Calculated properties

* tetragonal HfNi₂Rh [P4/mmm, tetragonal], neutral carbon interstitial defect, 32-atom supercell, elemental reference states: optPBE-vdW (remark: doubtful: it includes the strain energy of another functional's geometry) formation energy -0.3 eV